[HSE06] wurtzite AlN, complex formed by scandium substituting for aluminum and boron substituting for aluminum, charge +1, spin 1/2, about Cs symmetry, nucleus: B with 3 N at 1.48 to 1.53 Å, part of the defect, 2.77 Å from the atom with the most spin (remark: in a test radical the isotropic part was over 25% off the all-electron value): principal ¹¹B hyperfine value (smallest in size) = -0.47 MHz, principal ¹¹B hyperfine value (middle in size) = -0.58 MHz, principal ¹¹B hyperfine value (largest in size) = 1.52 MHz, core-polarization part of the isotropic ¹¹B hyperfine coupling = 0.83 MHz
[HSE06] zinc-blende GaAs (space group F-43m, no. 216), complex formed by oxygen substituting for arsenic and boron substituting for gallium, charge 0, spin 1/2, about C3v symmetry, nucleus: B with 3 As at 2.06 Å, part of the defect and with the most spin (remark: this charge is never the stable one; in a test radical the isotropic part was over 25% off the all-electron value): principal ¹¹B hyperfine value (smallest in size) = 85.4 MHz, principal ¹¹B hyperfine value (middle in size) = 85.4 MHz, principal ¹¹B hyperfine value (largest in size) = 180 MHz, core-polarization part of the isotropic ¹¹B hyperfine coupling = -44.3 MHz
[HSE06] BN (space group F-43m), C on N's site next to a vacancy of N, charge -1, spin 1/2, about Cs symmetry, nucleus: B with 4 N at 1.54 to 1.57 Å, 5.16 Å from the atom with the most spin, mean of 2 alike (remark: in a test radical the isotropic part was over 25% off the all-electron value): principal ¹¹B hyperfine value (smallest in size) = 7.05 MHz, principal ¹¹B hyperfine value (middle in size) = 7.25 MHz, principal ¹¹B hyperfine value (largest in size) = 10.4 MHz, core-polarization part of the isotropic ¹¹B hyperfine coupling = -0.88 MHz
[HSE06] B1 MgO, complex formed by fluorine substituting for oxygen and boron substituting for magnesium, charge -1, spin 1/2, about Cs symmetry, nucleus: B with 1 O at 1.41 Å and 3 Mg at 2.25 to 2.50 Å, part of the defect and with the most spin (remark: in a test radical the isotropic part was over 25% off the all-electron value): principal ¹¹B hyperfine value (smallest in size) = 182 MHz, principal ¹¹B hyperfine value (middle in size) = 188 MHz, principal ¹¹B hyperfine value (largest in size) = 313 MHz, core-polarization part of the isotropic ¹¹B hyperfine coupling = -53.1 MHz